First-principles data

[DD-PBE0 on HSE06 geometries] wurtzite GaN [P63mc], Al on Ga's site next to Fe on Ga's site, charge 0, spin 5/2, about C1 symmetry, nucleus: Fe with 4 N at 1.96 to 1.97 Å, part of the defect and with the most spin (remark: transition-metal guests' couplings missed their lab check; the orbital term is left out, and may be large): ⁵⁷Fe isotropic HFC constant = -14.6 MHz, ⁵⁷Fe dipolar hyperfine parameter A_dip (A∥ = A_iso + 2A_dip) = 0.05 MHz